crystal & system & method & remark & result \\
\hline
O_i near the SiO2/Si(001) interface in model 2 & 2.4 Å into the Si from interface 1, bonded to 2 Si at charge 0, Fermi level at the VBM of Si, against O2 molecules & r²SCAN & one site in one model; not checked against measurements & formation energy (charge 0) -3.04 eV \\
Al(CH3CH(CH2)CH3)2 adsorbed on Al/Ru-terminated RuAl(110) & - & r²SCAN+rVV10//rev-vdW-DF2 & the same calculation in rev-vdW-DF2 missed its lab check; the slab's lower magnetic state isn't used & formation energy (against Al(s), CH4(g) and H2(g)) 3.34 eV \\
interstitial B near the interface of HfO2/SiO2 on Si(001) (model 2) & 0.0 Å into the amorphous SiO2 from interface 3, the second interface of SiO2 with HfO2, bonded to 2 O at charge +3, bonded to 2 Hf + 1 O at charge -1, Fermi level at the VBM of Si, against α-rhombohedral B & r²SCAN & one site in one model; a lower electronic state wasn't relaxed; not checked against measurements & formation energy (charge -1) 4.77 eV \\
SiH2CH3 adsorbed on Ni/Si-terminated NiSi(111) precovered with 1.9 Me-amd per nm² & 1.54 nm² cell, Me-amd: N,N'-dimethylacetamidinate & optB88-vdW//rev-vdW-DF2 & the same calculation in rev-vdW-DF2 missed its lab check on clean surfaces; the layer rearranges into a higher form than its reference, and a lower one may exist; the search may have missed a lower arrangement of the layer & formation energy (against CH4(g), SiH4(g) and H2(g)) -0.62 eV \\
AlH2 adsorbed on Al-terminated Ni2Al3(10-11) & - & rev-vdW-DF2 & this method missed its lab check & formation energy (against Al(s) and H2(g)) -0.55 eV \\
SiHCl2 adsorbed on a silicon-terminated NbSi2(10-12) slab precovered with 9.1 chlorine atoms per nm² & slab area 1.53 × 10⁻¹⁴ cm² per cell & optB88-vdW//rev-vdW-DF2 & the same calculation in rev-vdW-DF2 missed its lab check on clean surfaces; the surface itself rearranges; the layer rearranges into a higher form than its reference, and a lower one may exist; the layer has a lower arrangement that the search missed; the search may have missed a lower arrangement of the layer; may include a further rebuilding of the surface & formation energy (against HCl(g), SiH4(g) and H2(g)) -1.86 eV \\
COOH* on CO-precovered Rh(211), 5.6 CO nm⁻² & slab area 1.07 × 10⁻¹⁴ cm² per cell & r²SCAN+rVV10//rev-vdW-DF2 & the same calculation in rev-vdW-DF2 missed its lab check on clean surfaces; the slab's lower magnetic state isn't used & formation energy (against H2O(g), CH4(g) and H2(g)) 1.17 eV; change in adsorption energy from the clean surface (positive if weaker) 0.12 eV \\
N-on-O substitutional defect near the amorphous Al2O3/amorphous InGa3Zn2O8 heterointerface & 6.3 Å into the amorphous InGa3Zn2O8 from interface 1, at a site bonded to 1 Ga + 2 In + 1 Zn, Fermi level at the VBM of amorphous InGa3Zn2O8, against N2 molecules and O2 molecules & HSE & one site in one model; not checked against measurements & formation energy (charge 0) 4.81 eV; formation energy (charge -1) 6.80 eV \\
interstitial F in amorphous In-Ga-Zn oxide (In:Ga:Zn = 5:1:6) & at a site where it rests at charge -1 as a fluoride ion, with F bonded to Zn at 2.02 Å, In at 2.05 Å, Fermi level at the conduction band minimum, against ½F2 & DD-PBE0 & a learned potential made the glass; not checked against measurements; one site in one model & formation energy (charge -1) -3.29 eV \\
atomic H adsorbed on Co/Si-terminated CoSi(100) precovered with 10.2 H per nm² & 1.56 nm² cell & rev-vdW-DF2 & this method missed its lab check on clean surfaces & formation energy (against H2(g)) 0.01 eV \\
SiH3* on Si-terminated Mo3Si(110) precovered by CH3* at 7.4 nm⁻² & slab area 1.35 × 10⁻¹⁴ cm² per cell & rev-vdW-DF2 & this method missed its lab check on clean surfaces; the layer rearranges into a lower form than its reference & formation energy (against SiH4(g) and H2(g)) -0.41 eV; change in adsorption energy from the clean surface (positive if weaker) 0.77 eV \\
HCO adsorbed on Ir(111) precovered with 2.9 CH2CHCH2 per nm² & 1.03 nm² cell & rev-vdW-DF2 & this method missed its lab check on clean surfaces & formation energy (against CH4(g), H2O(g) and H2(g)) 1.17 eV; change in adsorption energy from the clean surface (positive if weaker) 0.03 eV \\
O_i near the interfaces of Hf0.5Zr0.5O2 with a SiO2 interlayer on Si(001) & 0.6 Å into the Si from interface 1, the upper (001) face of Si against SiO2, bonded to 2 Si at charge 0, bonded to 2 Si at charge -2, Fermi level at the VBM of Si, against O2 molecules & HSE & one site in one model; its rebonding leaves an atom further out short of a bond; not converged with the cell's size; its depth differs with its charge; not checked against measurements & formation energy (charge -1) -2.64 eV; formation energy (charge -2) -1.77 eV \\
O interstitial at SiO2/polar Al0.25Ga0.75N interfaces & 0.5 Å into the amorphous SiO2 from interface 2, the N face, (000-1), of Al0.25Ga0.75N against SiO2, bonded to 1 Ga + 1 Si at charge +2, bonded to 1 Ga + 1 Si at charge -2, Fermi level at the VBM of Al0.25Ga0.75N, against O2 molecules & r²SCAN & one site in one model; its depth differs with its charge; not checked against measurements & formation energy (charge -1) 2.81 eV \\
V_Ga near the interface of SiO2 on the polar faces of GaN & 5.9 Å from interface 1 on the GaN side, GaN (0001) (Ga face) meets SiO2, 4 N bonded site, EF − E_VBM(GaN) = 0, elemental reference α-Ga & HISS & one site in one model; a hybrid's energy for a metal is a doubtful reference; not checked against measurements & formation energy (charge 0) 8.03 eV; formation energy (charge -1) 9.64 eV \\
Co/Si-terminated CoSi2(110) with adsorbed PH & - & optB88-vdW//rev-vdW-DF2 & the same calculation in rev-vdW-DF2 missed its lab check & formation energy (against PH3(g) and H2(g)) -0.86 eV \\
interstitial F in amorphous InGaZnO4 of low density (4.75 g/cm³) & at a site where it rests at charge -1 as a fluoride ion, with F bonded to Zn at 1.93 Å, In at 2.25 Å, Fermi level at the conduction band minimum, against ½F2 & HSE06 (relaxed in HSE06) & a learned potential made the glass; not checked against measurements; one site in one model & formation energy (charge -1) -3.78 eV \\
interstitial O at the interface between SiO2 and Si0.5Ge0.5(001) strained to the Si lattice & 0.4 Å into the Si0.5Ge0.5 from interface 1, bonded to 1 Ge + 1 Si at charge 0, Fermi level at the VBM of Si0.5Ge0.5, against O2 molecules & r²SCAN & one site in one model; includes a wider rearrangement of the stack; not checked against measurements & formation energy (charge 0) -2.92 eV \\
a Mo vacancy near the interface of amorphous HfO2 on monolayer MoS2 & 3.0 Å into the monolayer MoS2 from interface 1, at a site bonded to 6 S, Fermi level at the VBM of monolayer MoS2, against bcc Mo & r²SCAN+rVV10 & one site in one model; includes a wider rearrangement of the stack; not converged with the cell's size; not checked against measurements & formation energy (charge +4) 4.31 eV; formation energy (charge +2) 5.09 eV \\
silicon vacancy (V_Si) in the vicinity of the Si(001)-Si2N2O interface & at a depth of 2.3 Å in the Si from interface 1, site bound to 4 Si, Fermi energy at the Si valence band edge, Si as reference state & HISS & one site in one model; includes a wider rearrangement of the stack; not checked against measurements & formation energy (charge 0) 3.50 eV \\
N-on-O substitutional defect near the amorphous HfO2/amorphous InGa3Zn2O8 heterointerface & 2.3 Å into the amorphous InGa3Zn2O8 from interface 1, at a site bonded to 2 Ga + 1 In, Fermi level at the VBM of amorphous InGa3Zn2O8, against N2 molecules and O2 molecules & r²SCAN & one site in one model; includes a wider rearrangement of the stack; not converged with the cell's size; its depth differs with its charge; not checked against measurements & formation energy (charge +5) -1.17 eV; formation energy (charge +4) -0.98 eV \\
F on O's site in amorphous Ga-Zn oxide (Ga:Zn = 1:2) & at an O site originally bonded to Ga at 1.89 Å, Ga at 1.95 Å, Zn at 2.09 Å, Zn at 2.15 Å, Fermi level at the conduction band minimum, against ½F2 and ½O2 & HSE & a learned potential made the glass; not checked against measurements; one site in one model; may include the glass's own relaxation & formation energy (charge +1) -0.36 eV; formation energy (charge -1) -0.05 eV \\
Zr(MeCp)(CH3) adsorbed on Si-terminated ZrSi2(021) (axes c < a < b) & - & optB88-vdW//rev-vdW-DF2 & the same calculation in rev-vdW-DF2 missed its lab check & formation energy (against Zr(s), CH4(g) and H2(g)) 3.88 eV \\
NH adsorbed on Al/Co-terminated CoAl(110) precovered with 6.6 Al(CH3) per nm² & 0.91 nm² cell & RPBE//rev-vdW-DF2 & the same calculation in rev-vdW-DF2 missed its lab check on clean surfaces; an adsorbed state may be short-lived & formation energy (against NH3(g) and H2(g)) 0.75 eV; change in adsorption energy from the clean surface (positive if weaker) 0.72 eV \\
Cu(CH3CH(CH2)CH3) adsorbed on Al/Cu-terminated θ-CuAl2(101) & - & rev-vdW-DF2 & this method missed its lab check; a bond is so stretched that an adsorbate may be little more than its pieces & formation energy (against Cu(s), CH4(g) and H2(g)) 2.28 eV \\
atomic nickel adsorbed on the Si-terminated (111) surface of NiSi2 with 5.2 preadsorbed chlorine atoms per nm² & slab area 1.15 × 10⁻¹⁴ cm² per cell & RPBE//rev-vdW-DF2 & the same calculation in rev-vdW-DF2 missed its lab check on clean surfaces & formation energy (against Ni(s)) -0.60 eV; change in adsorption energy from the clean surface (positive if weaker) -0.20 eV \\
CH2CHCH adsorbed on a MnP-type RhSi(011) slab (axes b < a < c), Si-terminated and precovered with 6.3 Cl per nm² & slab area 1.58 × 10⁻¹⁴ cm² per cell & rev-vdW-DF2 & this method missed its lab check on clean surfaces & formation energy (against CH4(g) and H2(g)) 3.00 eV; change in adsorption energy from the clean surface (positive if weaker) 0.44 eV \\
silicon interstitial close to the SiO2/Si3N4 interface & 2.4 Å into the amorphous Si3N4 from interface 1, bonded to 2 N + 1 O + 1 Si at charge +2, bonded to 2 N + 1 Si at charge -2, Fermi level at the VBM of amorphous Si3N4, against Si & HISS & one site in one model; the defect moves or rebonds away from this site; not checked against measurements & formation energy (charge 0) 1.77 eV \\
H interstitial adjacent to the In-terminated InP(001)/HfO2 interface & 4.5 Å into the InP from interface 2, the lower cation-terminated (001) face of InP against HfO2, bonded to 1 H at charge +1, bonded to 1 In at charge -1, Fermi level at the VBM of InP, against H2 molecules & HSE & one site in one model; not checked against measurements & formation energy (charge 0) 1.48 eV \\
interstitial C near the interface of amorphous Al2O3 on amorphous InGaZn4O7 & 1.3 Å into the amorphous Al2O3 from interface 2, bonded to 2 O + 1 Zn at charge +2, bonded to 1 Al + 1 In + 2 O at charge 0, Fermi level at the VBM of amorphous InGaZn4O7, against graphite & HSE & one site in one model; not converged with the cell's size; its depth differs with its charge; not checked against measurements & formation energy (charge +2) -1.62 eV \\
Mo(NH3)I3 adsorbed on the Mo/N-terminated (001) surface of β-Mo2N & - & r²SCAN+rVV10//rev-vdW-DF2 & the same calculation in rev-vdW-DF2 missed its lab check; may include the slab's own magnetism; close to its periodic image, so may depend on the cell's size; some starts fell apart, so it may be short-lived & formation energy (against Mo(s), HI(g), NH3(g) and H2(g)) -6.67 eV \\
NiCl adsorbed on Ni-terminated δ-Ni2Si(100) (axes b < a < c) precovered with 15.3 Si per nm² & 1.05 nm² cell & r²SCAN+rVV10//rev-vdW-DF2 & the same calculation in rev-vdW-DF2 missed its lab check on clean surfaces; a bond is so stretched that an adsorbate may be little more than its pieces & formation energy (against Ni(s), HCl(g) and H2(g)) -1.52 eV; change in adsorption energy from the clean surface (positive if weaker) -0.07 eV \\